Computed values

InGa3As4 (Pmm2) by HISS → calculated smallest direct gap 1.433 eV; vs experiment: In0.25Ga0.75As (alloy, F-43m): band gap = 1.18 eV (film, strained on GaAs, optical measurement)
MgScSe2 (R-3m, No. 166) by vdW-DF3-opt2 → near-Fermi-level density of states (DOS, window half-width ≈ 0.2 eV) 0.558 states/eV per atom, average band velocity magnitude at EF 3.621 10⁵ m/s
As3Ga3InP (Pm, No. 6) by r2SCAN+rVV10 → calculated band-gap energy 0.9 eV
AsB2In2P3 (P-4m2, No. 115) by DFT (PBEsol) → elastic Debye temperature θD 305.6 K
AsMoPTa (Imm2, No. 44), using the TaNbAsP cell parameters by DFT (PBEsol) → near-Fermi-level density of states (DOS, window half-width ≈ 0.2 eV) 0.404 states/eV per atom, average band velocity magnitude at EF 4.575 10⁵ m/s, product of resistivity and electron mean free path, averaged over directions 16.34 10⁻¹⁶ Ω m²
AuF4Mg (P21/c, No. 14) by SevenNet-l3i5 (machine-learned potential) → formation energy per atom -2.2 eV per atom
As4BIn4P (Imm2, No. 44) by DFT-LDA → near-Fermi-level density of states (DOS, window half-width ≈ 0.2 eV) 0.094 states/eV per atom
MgCdSTe (P3m1) by DFT (PBEsol) → lowest optical phonon frequency at Γ (imaginary shown as negative) 38.01 cm⁻¹, mean κ_lat (T = 300 K) 6.505 W/m-K, κph(300 K) perpendicular to the c axis 6.740 W/m-K, c-axis lattice thermal conductivity at room temperature 6.035 W/m-K, average κL at room temperature (isotopically pure) 6.703 W/m-K
Ca4N2ClI (R-3m), +1.2% biaxial strain in the (11-20) plane by r2SCAN+D4 → cell volume per atom 21 Å³/atom
Sb2Sn2Sr (R-3m, No. 166), using the SrAl2Sb2 cell parameters by SCAN → near-Fermi-level density of states (DOS, window half-width ≈ 0.2 eV) 0.333 states/eV per atom
AuKSe (Cmcm, No. 63) by HSE06 hybrid DFT → formation energy per atom -0.8 eV per atom
BeLiN (P21/c, No. 14) by DFT-LDA (remark: doubtful: it includes the strain energy of another functional's geometry) → formation energy per atom -1.1 eV per atom
MgRhTiTl (F-43m, No. 216) by r2SCAN meta-GGA → CBM effective mass 1.25 m0
AgIn2Ni2Pd (Cmmm, No. 65) by HSE03 → calculated band-gap energy 0.0 eV
Al2InZn4 (C2/m, No. 12) by optPBE-vdW → near-Fermi-level density of states (DOS, window half-width ≈ 0.2 eV) 0.330 states/eV per atom
HfS6Ti2 (P-31m, No. 162) by HSE06+D3(BJ) → calculated band-gap energy 0.8 eV